Simulation summary

At the r2SCAN meta-GGA level, lanthanum incorporated on the scandium sublattice in 2H-ScCuO₂ (1 in 8) (remark: doubtful: two programs disagree under PBEsol) shows a ΔE_sub of 1.6 eV. According to r2SCAN meta-GGA, the (112̄0) surface of hafnium zirconium niobium nitride HfZr₂NbN₄ (space group R3̄m) (8.0 Å film) has a surface energy per unit area of 2.7 J m⁻². At the PET-OMat-S (machine-learned potential) level, NiCu3 (space group I4/mmm) shows a cell volume per atom of 11 Å3/atom. According to rMS-RPBEl, Zn substituting for Al (site 1 of 2) in Ga3Al4P7 (space group Imm2) (1 in 8) (remark: doubtful: it includes the strain energy of another functional's geometry) has a ΔE_sub of 1.8 eV. At the r2SCAN meta-GGA level, Ag₈InGa₂ intermetallic (space group Cm) shows a cell volume per atom of 17 Å3/atom. At the HSE06 hybrid DFT level, a neutral Pb vacancy in PbCd3SeTe3 (space group Pmm2) (32-atom cell) (remark: doubtful) shows a calculated widest band gap in the vicinity of the Fermi level of 1.413 eV and a calculated E_LUMO − E_HOMO of 1.413 eV. According to PET-OMAD-S (machine-learned potential), the (010) surface of Sr6Zn5Al (space group Cmmm) (16.2 Å film) has a surface energy per unit area of 0.4 J m⁻². At the optPBE-vdW level, the (0 0 1) surface of Ag₅In₂Sn₂ intermetallic (space group P1̄) (11.2 Å film) shows an average DOS within approximately ±0.2 eV of the Fermi level of 0.332 states/eV per atom.